We ran r2SCAN, quasi-harmonic to first order on MgNi2Ge [No. 225] and found that its mean linear thermal expansion coefficient at room temperature from r2SCAN is 20.3 ppm/°C, its Grüneisen γ (300 K, r²SCAN) is 2.74 and its r2SCAN thermal pressure coefficient at room temperature is 8.51 MPa/K.
We ran r2SCAN, quasi-harmonic to first order on fcc Al and found that its mean linear thermal expansion coefficient at room temperature from r2SCAN is 17.0 ppm/°C, its r²SCAN mean coefficient of linear thermal expansion (CLTE) between 300 and 1000 K is 18.5 ppm/°C, its Grüneisen γ (300 K, r²SCAN) is 1.94 and its r2SCAN thermal pressure coefficient at room temperature is 4.56 MPa/K. Experiment gives it a linear thermal expansion coefficient of 24 10⁻⁶/K (350 K) and a Grüneisen parameter of 2.17 (293 K, from expansion).
We ran r2SCAN, quasi-harmonic to first order on β-MnS and found that its mean linear thermal expansion coefficient at room temperature from r2SCAN is 2.5 ppm/°C, its r²SCAN mean coefficient of linear thermal expansion (CLTE) between 300 and 1000 K is 3.4 ppm/°C, its Grüneisen γ (300 K, r²SCAN) is 0.25 and its r2SCAN thermal pressure coefficient at room temperature is 0.45 MPa/K.
When Ca3Ga4O9 [No. 35] is calculated with r2SCAN, quasi-harmonic to first order, the mean linear thermal expansion coefficient at room temperature from r2SCAN is 7.2 ppm/°C, the r²SCAN mean coefficient of linear thermal expansion (CLTE) between 300 and 1000 K is 8.6 ppm/°C, the Grüneisen γ (300 K, r²SCAN) is 0.92 and the r2SCAN thermal pressure coefficient at room temperature is 2.19 MPa/K.
We ran r2SCAN, quasi-harmonic to first order on Be2GeO4 [R-3] and found that its mean linear thermal expansion coefficient at room temperature from r2SCAN is 3.0 ppm/°C, its r²SCAN mean coefficient of linear thermal expansion (CLTE) between 300 and 1000 K is 5.5 ppm/°C, its Grüneisen γ (300 K, r²SCAN) is 0.58 and its r2SCAN thermal pressure coefficient at room temperature is 1.50 MPa/K.
We ran r2SCAN+rVV10, quasi-harmonic to first order on NaC4 [Immm] and found that its mean linear thermal expansion coefficient at room temperature from r2SCAN is 31.9 ppm/°C, its Grüneisen γ (300 K, r²SCAN) is 1.10 and its r2SCAN thermal pressure coefficient at room temperature is 1.43 MPa/K.
We ran r2SCAN, quasi-harmonic to first order on Mg2Ni4SnSb [P4/mmm] and found that its mean linear thermal expansion coefficient at room temperature from r2SCAN is 18.1 ppm/°C, its Grüneisen γ (300 K, r²SCAN) is 2.46 and its r2SCAN thermal pressure coefficient at room temperature is 6.77 MPa/K.
We ran r2SCAN, quasi-harmonic to first order on CmO2 [Fm-3m] and found that its mean linear thermal expansion coefficient at room temperature from r2SCAN is 11.2 ppm/°C, its r²SCAN mean coefficient of linear thermal expansion (CLTE) between 300 and 1000 K is 12.5 ppm/°C, its Grüneisen γ (300 K, r²SCAN) is 2.00 and its r2SCAN thermal pressure coefficient at room temperature is 5.46 MPa/K.
When LaCuO2 [No. 194] is calculated with r2SCAN, quasi-harmonic to first order, the mean linear thermal expansion coefficient at room temperature from r2SCAN is 3.3 ppm/°C, the r²SCAN mean coefficient of linear thermal expansion (CLTE) between 300 and 1000 K is 4.2 ppm/°C, the Grüneisen γ (300 K, r²SCAN) is 0.53, the r2SCAN thermal pressure coefficient at room temperature is 1.03 MPa/K, the αa (300 K, r2SCAN) is 3.1 ppm/°C and the coefficient of thermal expansion αb in the b direction at room temperature calculated with r2SCAN is 3.1 ppm/°C.
When Y5Si2B8 [P4/mbm] is calculated with r2SCAN, quasi-harmonic to first order, the mean linear thermal expansion coefficient at room temperature from r2SCAN is 7.3 ppm/°C, the r²SCAN mean coefficient of linear thermal expansion (CLTE) between 300 and 1000 K is 8.7 ppm/°C, the Grüneisen γ (300 K, r²SCAN) is 1.27 and the r2SCAN thermal pressure coefficient at room temperature is 2.68 MPa/K.
We ran r2SCAN, quasi-harmonic to first order on PmPd4Hg [No. 216] and found that its mean linear thermal expansion coefficient at room temperature from r2SCAN is 13.3 ppm/°C, its r²SCAN mean coefficient of linear thermal expansion (CLTE) between 300 and 1000 K is 13.7 ppm/°C, its Grüneisen γ (300 K, r²SCAN) is 2.36 and its r2SCAN thermal pressure coefficient at room temperature is 5.25 MPa/K.
When Zn4Ta2O9 [No. 165] is calculated with r2SCAN, quasi-harmonic to first order, the mean linear thermal expansion coefficient at room temperature from r2SCAN is 9.8 ppm/°C, the r²SCAN mean coefficient of linear thermal expansion (CLTE) between 300 and 1000 K is 11.0 ppm/°C, the Grüneisen γ (300 K, r²SCAN) is 1.71 and the r2SCAN thermal pressure coefficient at room temperature is 5.08 MPa/K.
We ran r2SCAN, quasi-harmonic to first order on Re4Al3 [No. 139] and found that its mean linear thermal expansion coefficient at room temperature from r2SCAN is 6.0 ppm/°C, its r²SCAN mean coefficient of linear thermal expansion (CLTE) between 300 and 1000 K is 6.5 ppm/°C, its Grüneisen γ (300 K, r²SCAN) is 1.67 and its r2SCAN thermal pressure coefficient at room temperature is 4.39 MPa/K.
When GdB2 [No. 191] is calculated with r2SCAN, quasi-harmonic to first order, the mean linear thermal expansion coefficient at room temperature from r2SCAN is 7.3 ppm/°C, the r²SCAN mean coefficient of linear thermal expansion (CLTE) between 300 and 1000 K is 8.9 ppm/°C, the Grüneisen γ (300 K, r²SCAN) is 1.28 and the r2SCAN thermal pressure coefficient at room temperature is 3.23 MPa/K.
We ran r2SCAN, quasi-harmonic to first order on HfTa3O6 [No. 148] and found that its mean linear thermal expansion coefficient at room temperature from r2SCAN is 3.4 ppm/°C, its r²SCAN mean coefficient of linear thermal expansion (CLTE) between 300 and 1000 K is 4.3 ppm/°C, its Grüneisen γ (300 K, r²SCAN) is 0.68 and its r2SCAN thermal pressure coefficient at room temperature is 1.57 MPa/K.
When MgNiZn [No. 63] is calculated with r2SCAN, quasi-harmonic to first order, the mean linear thermal expansion coefficient at room temperature from r2SCAN is 18.4 ppm/°C, the Grüneisen γ (300 K, r²SCAN) is 1.83 and the r2SCAN thermal pressure coefficient at room temperature is 5.13 MPa/K.
We ran r2SCAN, quasi-harmonic to first order on CoIr4 [No. 87] and found that its mean linear thermal expansion coefficient at room temperature from r2SCAN is 7.0 ppm/°C, its r²SCAN mean coefficient of linear thermal expansion (CLTE) between 300 and 1000 K is 7.4 ppm/°C, its Grüneisen γ (300 K, r²SCAN) is 2.33 and its r2SCAN thermal pressure coefficient at room temperature is 6.89 MPa/K.
When Ca3ZnAl6O13 [No. 160] is calculated with r2SCAN, quasi-harmonic to first order, the mean linear thermal expansion coefficient at room temperature from r2SCAN is 2.2 ppm/°C, the r²SCAN mean coefficient of linear thermal expansion (CLTE) between 300 and 1000 K is 3.7 ppm/°C, the Grüneisen γ (300 K, r²SCAN) is 0.33 and the r2SCAN thermal pressure coefficient at room temperature is 0.67 MPa/K.
When NiZn2 [Cmmm] is calculated with r2SCAN, quasi-harmonic to first order, the mean linear thermal expansion coefficient at room temperature from r2SCAN is 16.4 ppm/°C, the r²SCAN mean coefficient of linear thermal expansion (CLTE) between 300 and 1000 K is 17.1 ppm/°C, the Grüneisen γ (300 K, r²SCAN) is 2.12 and the r2SCAN thermal pressure coefficient at room temperature is 6.84 MPa/K.
When NiCd [No. 227] is calculated with r2SCAN, quasi-harmonic to first order, the mean linear thermal expansion coefficient at room temperature from r2SCAN is 15.7 ppm/°C, the r²SCAN mean coefficient of linear thermal expansion (CLTE) between 300 and 1000 K is 16.0 ppm/°C, the Grüneisen γ (300 K, r²SCAN) is 1.85 and the r2SCAN thermal pressure coefficient at room temperature is 4.90 MPa/K.